Computed values

- α-cristobalite SiO2(101) slab terminated by single silanols at a coverage of 4.9 nm⁻², butanethiol adsorbed, 1.63 nm² cell: r2SCAN+rVV10 shortest S–H distance between the molecule and the surface (S in the molecule, H in the surface) 2.18 Å, shortest H–O distance between the molecule and the surface (H in the molecule, O in the surface) 2.29 Å, Q_Bader(adsorbate) 0.07 e